DFT results

With PBEsol ΔSCF on r²SCAN+rVV10 geometries, we obtain for a B atom (bonded to 3 F, and to O of the surface) of intact adsorbed BF3 on Si(100)-2×1 surface saturated with H–Si–Si–OH dimers, all oriented the same way within a row (coverage 0.85 × 10¹⁴ cm⁻²) (remark: its lab check passed, but had no case like this) an E$_{B}$(B 1s) (adsorbate-free surface E$_{vac}$ = 0, calibrated to one experimental line) of 198.90 eV.
With B2GP-PLYP-D3(BJ)//ωB97X-D3(BJ), we obtain for the gas-phase dissociation GeH2(thf) → GeH2 + THF (thf: tetrahydrofuran) (remark: not checked against measurements) a BDE at 0 K of 0.81 eV.
Calculations on the reaction [C2H3O2]* + Zr(NMe2)4 → NMe2* + [C2H3O2]Zr(NMe2)3* (Zr(NMe2)4 = tetrakis(dimethylamido)zirconium) at a full inhibitor layer of acetic acid (bound by AcOH → C2H3O2* + ½ H2; 5.6 per nm²) on TiN(100) (clean surface) (1.78 nm² periodic slab, gas held at 10 Pa) with transition-state theory on optB88-vdW//r²SCAN+rVV10 (remark: not checked against measurements; a higher saddle may lie on the way; an unconfirmed saddle; its electronic state is in doubt; the product can fall back, so it assumes a further step that takes 1 s; with estimated vibrations) yield a base-10 logarithm of the per-site net rate in s⁻¹ at 150 °C, assuming no competing reactions of -25.1, a base-10 logarithm of the per-site net rate in s⁻¹ at 250 °C, assuming no competing reactions of -22.9 and a base-10 logarithm of the per-site net rate in s⁻¹ at 350 °C, assuming no competing reactions of -22.5.
With r2SCAN meta-GGA, we obtain for a Ga atom (bonded to 4 O; 3.43 Å from the defect) at interstitial H (charge -1; as H on metal; nearest metals Ga at 1.5 Å, Ga at 2.5 Å, Zn at 2.8 Å, Ga at 3.3 Å and Ga at 3.4 Å) in low-density amorphous structure of InGaZnO$_{4}$ at 5.53 grams per cubic centimetre (remark: not checked against measurements; a learned potential made the glass; usually not the lowest form at this charge; includes a lasting rearrangement of the glass; without the cell's charged background, about 0.2 eV higher per unit of positive charge; with the core hole its sign may differ) a Ga 1s BE shift (initial state only) vs. mean Ga BE of the defect-free film of 0.30 eV and a change in the atom's initial-state Ga 1s binding energy on introducing the defect of -0.01 eV.
Calculations on an isolated neutral La–W atom pair (different orbitals for different spins, lowest state found) with scalar-relativistic PBE0 (remark: unlike r2SCAN's) yield an excess of α over β electrons at an interatomic distance of 1.8 Å of 3 and an excess of α over β electrons at an interatomic distance of 2 Å of 3.
Calculations on an O atom (bonded to 3 In at 2.08 to 2.20 Å) in amorphous In$_{2}$O$_{3}$ (a-In$_{2}$O$_{3}$) (quenched structure 3, no defects) with r2SCAN meta-GGA (remark: such values missed their lab check; a learned potential made the glass) yield a C_Q(¹⁷O) of 5.64 MHz and an asymmetry η$_{Q}$ of the quadrupole coupling tensor of 0.48.
Calculations on an isolated pair of neutral Ge and Au atoms (lowest electronic state found, relative to the separate atoms) with scalar-relativistic Hartree-Fock (remark: not checked against measurements) yield a potential energy of interaction with the atoms 1.4 Å apart of 32.51 eV, a potential energy of interaction with the atoms 1.5 Å apart of 20.22 eV, a potential energy of interaction with the atoms 1.6 Å apart of 12.31 eV, a potential energy of interaction with the atoms 1.8 Å apart of 3.966 eV, a potential energy of interaction with the atoms 2 Å apart of 0.584 eV and a potential energy of interaction with the atoms 2.2 Å apart of -0.673 eV.
Calculations on an adatom of P on free-standing monolayer 2H-MoS2 with rev-vdW-DF2 (remark: the same atoms are lower as another defect; such values missed their lab check) yield a (+1/0) defect level above the top of the valence band of 0.22 eV, a (+1/0) defect level below the bottom of the conduction band of 1.51 eV, an absolute (+1/0) transition level (vacuum level = 0) of -5.94 eV, a (0/−1) defect level above the top of the valence band of 1.47 eV, a (0/−1) defect level below the bottom of the conduction band of 0.26 eV and an absolute (0/-1) transition level (vacuum level = 0) of -4.69 eV.
With RPBE on rescaled r²SCAN geometries, we obtain for a free-standing 0.9 nm thick (0001) film of hexagonal Pd$_{2}$Si (palladium silicide) (No. 189) (atomic layers: 5, termination: Pd/Si on both faces, cut 1.75 Å above the next Pd/Si layer, temperature: 300 K, transport direction: [11$\bar{2}$0]) (remark: not checked against measurements) a G$_{ball}$/W of 3.69 G₀/nm, a ballistic electrical conductance divided by cross-section area of 0.315 ×10¹⁵ S/m², a ballistic G/A as a fraction of the bulk value of 0.879 and a bulk-normalized conductivity (CRTA, same τ as bulk) of 0.843.
Calculations on wurtzite AlN doped with 8.33% Y on the cation sites, with the dopants aligned in continuous columns along the c axis (fully relaxed Al$_{44}$Y$_{4}$N$_{48}$ supercell) with r²SCAN+rVV10 (remark: not checked against measurements) yield an a-axis lattice constant of 3.161 Å and a unit-cell edge c of 5.028 Å.
Calculations on P$_\text{Si}$ in zircon-type ZrSiO$_{4}$ with r²SCAN with HSE06 band edges (remark: this method missed its lab check) yield a maximum stable charge state of 1 e and a lowest value of q among the stable charge states of -1 e.
Calculations on a full inhibitor layer of pyridine (bound by pyridine → pyridine*) on pristine Ru(0001) (1.57 nm² periodic slab, molecular surface concentration 2.5 nm⁻²) with optB88-vdW//r²SCAN+rVV10 (remark: r2SCAN+rVV10 missed its lab check on layers' densities and losses) yield a mean reaction energy per molecule of -1.97 eV and a reaction energy of putting back the most weakly held molecule of -1.80 eV.
With DFT (PBEsol), we obtain for the Σ5 (210)[001] symmetric tilt grain boundary in diamond-cubic Ge (remark: not checked against measurements) a work of separation into two free surfaces of 1.88 J/m^2.
With r²SCAN+rVV10, we obtain for one Ni atom on suspended single-layer 1H-WS$_{2}$ with two adjacent S2 double vacancies, each an empty column (at the relaxed adatom position) a net atomic charge of Ni from Bader analysis of -0.03 e, an atomic moment of nickel by Hirshfeld analysis of 0.00 μ_B, a net spin magnetization of 0 μ_B and a d$_{min}$(Ni–W) of 2.39 Å.
Calculations on the dissociation of [MoO$_{3}$(C$_{2}$H$_{4}$NO$_{2}$)(H$_{2}$O)]⁻ into [MoO$_{3}$(C$_{2}$H$_{4}$NO$_{2}$)(OH)]²⁻ and H⁺ in water (ligand, in any protonation state: glycinate) with ωB97M-V/C-PCM//B3LYP-D4 with no outer waters and a literature proton hydration energy (remark: the same calculation in ωB97M-V/SMD missed its lab check) yield a −log K$_{a}$ at 25 °C of 12.3.
With ωB97M-V/SMD//B3LYP-D4, we obtain for the cleavage of the Ge-H bond in Ge(GeH$_{3}$)$_{3}$-H (Ge cluster model) by aqueous OH⁻ (3 additional explicit water molecules, 1 M etchant, direct pathway without adduct formation) (remark: this method missed its lab check) a G(reactant complex) − G(separated reactants) at 25 °C of 28.9 kJ/mol, a G(intermediate) − G(separated reactants) at 25 °C (bond broken, new group on the center) of 118.2 kJ/mol, a Gibbs free energy of the second transition state (H transfer) relative to the separated reactants at 25 °C of 126.5 kJ/mol and a Gibbs free energy of the product complex relative to the separated reactants at 25 °C of 22.3 kJ/mol.
Calculations on the reaction O-H* + MoO2Cl2 → O-MoO2Cl* + HCl at a full inhibitor layer of bis(dimethylamino)dimethylsilane (bound by SiMe2(NMe2)2 + H* → SiC4H12N* + C2H7N; 2.0 per nm²) on amorphous TiO$_{2}$ film surface with an areal OH density of 4.1/nm² (1.46 nm² periodic slab, gas held at 10 Pa) with transition-state theory on rev-vdW-DF2//r²SCAN+rVV10 (remark: not checked against measurements; one patch of a glass that a learned potential made; with estimated vibrations) yield a base-10 logarithm of the per-site net rate in s⁻¹ at 250 °C, assuming no competing reactions of -1.8, a base-10 logarithm of the per-site net rate in s⁻¹ at 400 °C, assuming no competing reactions of -1.4 and a base-10 logarithm of the per-site net rate in s⁻¹ at 550 °C, assuming no competing reactions of -1.1.
Calculations on an isolated neutral K–Rb atom pair (different orbitals for different spins, lowest state found) with scalar-relativistic r²SCAN (remark: spin-contaminated, so the true ground state's may differ) yield an excess of α over β electrons at an interatomic distance of 1.2 Å of 2.
Calculations on hydrogen interstitial (H_i) in a-In-Ga-Zn-O with In:Ga:Zn = 3:2:1 with HISS (remark: a learned potential made the glass; not checked against measurements) yield a σ of the lowest one-hop proton barrier to another O over sites, charge +1 of 0.33 eV.
With ωB97M-V//ωB97X-D3(BJ), we obtain for gaseous (CH3)3CC(OH)CHCO (remark: not checked against measurements) a first adiabatic ionization energy of 5.95 eV.
Calculations on interstitial O in amorphous Ga-Zn oxide (Ga:Zn = 1:5) (at a site where it rests at charge 0 as a peroxide ion, with O bonded to Ga at 1.94 Å, Zn at 2.05 Å, Zn at 2.23 Å, and O bonded to Zn at 1.97 Å, Zn at 2.14 Å) with HISS (remark: a learned potential made the glass; not checked against measurements, and a related check on crystals missed; a single hole may be bound too weakly; one site in one model; a lower form of another sort isn't counted) yield a (0/−1) defect level below the bottom of the conduction band of 1.23 eV, a (−1/−2) defect level below the bottom of the conduction band of 1.64 eV, a (0/−1) defect level above the top of the valence band of 2.17 eV and a (−1/−2) defect level above the top of the valence band of 1.75 eV.
With r2SCAN meta-GGA, we obtain for a Zn atom (bonded to 3 O and 1 H; to 4 O without the defect; 1.69 Å from the defect) at interstitial H (charge -1; as H on metal; nearest metals Zn at 1.6 Å, Zn at 1.7 Å, Zn at 2.7 Å, Zn at 3.0 Å and Zn at 3.0 Å) in amorphous In-Ga-Zn oxide (In:Ga:Zn = 1:3:6) (remark: such values missed their lab check; a learned potential made the glass; usually not the lowest form at this charge; the sign means little, as η is near 1) a ⁶⁷Zn quadrupole coupling C_Q (eQV_zz/h) of 22.5 MHz and an asymmetry η$_{Q}$ of the quadrupole coupling tensor of 0.93.
Calculations on Mo$_\text{Zr}$ in m-ZrO$_{2}$ (overall spin moment 2 μB when the defect charge is 0, 3 μB when it is -1) with r2SCAN meta-GGA (remark: the host also self-traps holes; from an extrapolated curve; such barriers missed their lab check, and real ones can be far lower) yield a height of the crossing point above the initial-state minimum in the configuration coordinate diagram, hole capture at q = -1 of 1.32 eV and a Marcus barrier for hole capture in charge state -1 of 0.91 eV.
With DFT (PBEsol), we obtain for solute Mg at the Σ9 (111)/($\bar{1}$$\bar{1}$5) asymmetric grain boundary ([1$\bar{1}$0] tilt axis) in fcc copper (1 solute atom per 1.00 nm²) (remark: the same calculation in r2SCAN missed its lab check) a solute segregation energy to the lowest-energy site from a substitutional site in bulk Cu (negative if bound) of -0.49 eV.